First-principles data

trigonal Rb2LiRhBr6 in P-3m1 | DFT-HSE06 | lattice parameter along the a axis 7.460 Å | cell length c 6.521 Å | mass density 4.016 g/cm3 | average nearest-neighbor distance 2.736 Å | mean bond length at the Rb site for 9-fold coordination 3.691 Å
hexagonal diamond Si in P63/mmc, -1.5% biaxial strain in the (10-10) plane | GFN1-xTB (tight binding) | energy relative to the unstrained structure 5.497 meV/atom | mean in-plane stress σ∥ (positive = tensile) -2.715 GPa
Ca2ZnTe2S in Immm | DFT-PBEsol | lowest ω_opt(Γ) (< 0 if imaginary) -124.9 cm-1 | ⟨ε∞⟩ 8.137 | polarization-averaged long-wavelength refractive index 2.853
rhombohedral GeTe | DFT-r2SCAN | lowest ω_opt(Γ) (< 0 if imaginary) 106.2 cm-1